Simulation summary

Ta$_5$Mn$_4$Fe in P4/mmm, at p = 16 GPa
functional: PBEsol+DMFT
largest persistent d-electron local moment in the paramagnet: 0.537 μB
max. d-shell μ$_{inst}$: 1.747 μB
effective mass enhancement: 1.433